Calculated properties

Formula; Space group; System; Functional; Remark; Result
amorphous indium gallium zinc oxide with an atomic ratio of In:Ga:Zn = 4:1:1; -; "In atom (bonded to 5 O; 2.87 Å from the defect) at an O vacancy holding two H (charge +2; as one H on metal and a hydroxyl; the missing O was bonded to 4 In; nearest metals In at 2.1 Å, In at 2.3 Å, In at 2.5 Å, In at 2.6 Å and Ga at 3.3 Å)"; LAK on r2SCAN geometries; "such values missed their lab check, which had only other elements; a learned potential made the glass"; ¹¹⁵In quadrupole coupling C_Q (eQV_zz/h) -254 MHz
MoH2(EtCp)2 adsorbed on Mo(110) precovered with 1.7 (EtCp) per nm²; -; in-plane cell area 1.75 nm²; rev-vdW-DF2; "this method missed its lab check on clean surfaces; an adsorbate's ring lies on the surface, and has nearly left its metal"; Ead (negative = bound) -3.94 eV
amorphous InGaO_x (In/Ga = 1/5); -; Ga atom (bonded to 4 O at 1.80 to 1.91 Å), melt-quench model no. 4, without defects; HSE06 on r2SCAN geometries; "such values missed their lab check; a learned potential made the glass"; ⁷¹Ga quadrupolar coupling constant C_Q -17.8 MHz
MoF6 adsorbed on fluorinated bixbyite In2O3(111) with 3.4 bridging F per nm²; -; coverage 0.56 × 10¹⁴ cm⁻², molecular state; r2SCAN+rVV10; "at best metastable, as a reacted form is lower in r2SCAN+rVV10; a bond of the surface opens"; "surface deformation energy 1.64 eV; distortion energy of the adsorbate, E_dist,ads 3.16 eV; interaction term of the adsorption energy, with adsorbate and surface in their deformed geometries -6.57 eV; non-local van der Waals contribution to the adsorption energy -0.44 eV"
amorphous indium gallium zinc oxide with an atomic ratio of In:Ga:Zn = 1:4:1; -; "O atom (bonded to 3 Ga; 3.45 Å from the defect) at interstitial H (charge -1; as H on metal; nearest metals Ga at 1.7 Å, Zn at 1.9 Å, Zn at 2.6 Å, Ga at 3.1 Å and Ga at 3.3 Å)"; LAK on r2SCAN geometries; "such values missed their lab check; a learned potential made the glass; usually not the lowest form at this charge"; electric quadrupole coupling constant C_Q of the O-17 nucleus 4.89 MHz
bare GaN (10-10) substrate; -; "Si atom (in H7NSi3; bonded to 2 H and N, and to N of the surface; one of 2 alike) of reacted trisilylamine (split into H7NSi3 (on N) and 2 × H (on Ga)), at a coverage of 1.01/nm²"; PBEsol ΔSCF on r2SCAN+rVV10 geometries; "not checked against measurements; other products may be lower"; chemical shift of the silicon 2p3/2 binding energy relative to silicon bound to 3 H and N in SiH3(NSi2H6) vapour -0.64 eV
reaction Ru(C6H6)(tmm)* → Ru(CH2C(CH)CH2)(C6H6)* + H* on Ru(0001) precovered with 7.5 NH per nm²; -; 1.59 nm² cell, tmm: trimethylenemethane; r2SCAN+rVV10//rev-vdW-DF2; "the same calculation in rev-vdW-DF2 missed its lab check on clean surfaces' barriers; the layer has a lower arrangement that the search missed"; "activation barrier relative to the adsorbed reactant 0.82 eV; transition-state energy relative to that on the clean surface, both referenced to the gas phase 0.94 eV"
protonolysis reaction Hf(OH)3Cl(g) + H2O(g) → Hf(OH)4(g) + HCl(g); -; -; transition-state theory with Eckart tunneling on r2SCAN-D4//ωB97X-D3(BJ); the same calculation in ωB97M-V missed its lab check on rates; "log₁₀ of the second-order rate constant (cm³ molecule⁻¹ s⁻¹) in the infinite-pressure limit at 100 °C -15.2; log₁₀ of the second-order rate constant (cm³ molecule⁻¹ s⁻¹) in the infinite-pressure limit at 200 °C -14.7; log₁₀ of the second-order rate constant (cm³ molecule⁻¹ s⁻¹) in the infinite-pressure limit at 300 °C -14.4; log₁₀ of the second-order rate constant (cm³ molecule⁻¹ s⁻¹) in the infinite-pressure limit at 400 °C -14.1"
α-cristobalite SiO2(101) with 4.9 single Si-OH groups per nm²; -; reaction O-H* + Co(acac)3 → O-Co(acac)2* + Hacac (first ligand exchange), A = 1.63 nm² per surface cell; r2SCAN+rVV10; "this method missed its lab check on barriers; the saddle may be that of another motion"; overall energy barrier including desorption (largest rise from any state to a later one) 1.84 eV
the gas-phase dissociative ionization e⁻ + TeMe(NEt2) → Te(NEt2)⁺ + CH3 + 2 e⁻; -; -; PBE0-D3(BJ)//ωB97X-D3(BJ); "not checked against measurements; a ground state's spin is unsure"; thermodynamic threshold (T = 0 K) 9.27 eV
argutite (GeO2); -; N_O defect, net spin moment: 1 μB for charge +2, 0 μB for charge +1, metastable defect configuration for charge +2; r2SCAN; "one charge is never the lowest (negative U); one charge would lose its carrier to a band; from an extrapolated curve; such barriers missed their lab check, and real ones can be far lower"; "electron capture barrier from Marcus theory (initial charge state +2) 0.24 eV; hole capture barrier Eb (classical, CCD, initial charge state q = +1) 0.65 eV; Eb (Marcus), hole capture, q = +1 0.63 eV"
β-Ga2O3; C2/m; N_O–Fe_Ga, +1 charge state, total spin 5/2, 6-fold coordinated Ga site (mean Ga–O distance 2.00 Å) and 3-fold coordinated O site (mean O–Ga distance 1.87 Å), approximate point group Cs; DD-PBE0 on HSE06 geometries; -; "summed spin population Σρ(Fe) 4.29 electrons; summed spin population Σρ(Ga) 0.03 electrons; summed spin population Σρ(N) 0.10 electrons; summed spin population Σρ(O) 0.58 electrons"
gaseous VCl3(OEt); -; name: trichloro(ethoxo)vanadium; binary-encounter-Bethe (BEB) theory on G0W0 levels//ωB97X-D3(BJ); not checked against measurements; "Maxwellian-averaged ionization rate coefficient at an electron temperature of 2 eV 3.4e-16 m³/s; Maxwellian-averaged ionization rate coefficient at an electron temperature of 3 eV 3.3e-15 m³/s; Maxwellian-averaged ionization rate coefficient at an electron temperature of 5 eV 2.5e-14 m³/s; Maxwellian-averaged ionization rate coefficient at an electron temperature of 10 eV 1.4e-13 m³/s"
V_N–H complex near the Si3N4/polar GaN interface; -; amorphous Si3N4 on GaN(0001) (Ga face), interface no. 1, 1.2 Å from the interface into the Si3N4; HSE06; "one site in one model; the passivant doesn't stay bonded at the defect"; "net spin moment, q = +2 0.00 Bohr magnetons; minimum bond length at the H atom (H–N bond), charge state +2 1.043 Å; q_IAO(H), charge state +2 0.31 e"
O vacancy near the amorphous SiO2/β-Ga2O3(-201) interface; -; z = 4.2 Å into a-SiO2 (z = 0 at interface 2), bonding neighbors: 2 Si; HSE06; one site in one model; "net spin moment, q = +2 0.00 Bohr magnetons; R_min(Si-Si) across the vacancy (charge +2) 5.22 Å"
interstitial C near the interface of SiO2 on the polar faces of 4H-SiC; -; 4.5 Å into the amorphous SiO2 from interface 2, the C face, (000-1), of 4H-SiC against SiO2, bonded to 1 O + 1 Si at charge +2, bonded to 1 O + 2 Si at charge -2; HISS; "one site in one model; includes a wider rearrangement of the stack; not converged with the cell's size; the same calculation in HSE06 missed its lab check"; effective correlation energy U_eff at charge state +1 0.64 eV